DFT results

Calculations on the surface reaction ZnF(ads) + H(ads) → Zn(ads) + HF(ads) on Mo(110) with harmonic transition-state theory on optB88-vdW//rev-vdW-DF2 (remark: the same calculation in rev-vdW-DF2 missed its lab check on barriers; probably too high; only an estimate, as no saddle converged) yield a log10 of the forward rate constant in s⁻¹ at 200 °C, per site at unit coverages of -3.1, a log10 of the forward rate constant in s⁻¹ at 300 °C, per site at unit coverages of 0.2, a log10 of the forward rate constant in s⁻¹ at 400 °C, per site at unit coverages of 2.5 and a lg(k_rev/s⁻¹) at 300 °C, site-normalised, unit coverages of 12.0.
Calculations on the reaction Ru(EtCp)2* → Ru(cyclo[C(CHCH3)CHCHCHCH])(EtCp)* + H* on Ru(0001) precovered with 0.6 (EtCp) per nm² (1.59 nm² cell) with harmonic transition-state theory on RPBE//rev-vdW-DF2 (remark: may be too fast, as any rise to the separated fragments isn't counted; the reactant is unbound in this method, so this means little) yield a log10 of the forward rate constant in s⁻¹ at 200 °C of 4.6, a log10 of the forward rate constant in s⁻¹ at 300 °C of 6.1 and a log10 of the forward rate constant in s⁻¹ at 400 °C of 7.1.